Compound, Space group, Functional, Remark, E_form [eV/atom]
Pd₂SiGe, No. 26, DFT (PBEsol), -, -0.55
tungsten rhenium selenide (WReSe₄), No. 11, r²SCAN+rVV10, doubtful: it includes the strain energy of another functional's geometry, -0.42